DFT results

1. amorphous SiO₂ surface with an OH density of 4.1 nm⁻², reaction OH* + AcOH → OAc* + H2O (AcOH = acetic acid), supercell area of 1.45 nm²: optB88-vdW//r²SCAN+rVV10 (remark: r2SCAN+rVV10 missed its lab check on barriers; one patch of a glass that a learned potential made; the slab has a lower form) Ea from the adsorbed state 1.15 eV, TS energy relative to separated reactants -0.04 eV
2. Si(001)-(2×1):H surface with SB steps of the rebonded type, bare only at the reaction site, reaction SiH3CH3(g) → SiH2CH3* + H* (dissociative adsorption) at the two atoms of the upper terrace's last dimer (bare Si and bare Si), surface supercell of 4.73 nm²: HSE06-D3(BJ)//r²SCAN+rVV10 with a ωB97M-V cluster correction (remark: r2SCAN+rVV10 missed its lab check on barriers) activation barrier from the adsorbed state 0.24 eV, transition state energy with respect to the isolated reactants -0.16 eV, activation energy of the reverse reaction 2.22 eV, overall barrier height, largest energy difference between any state and a later, higher one 0.24 eV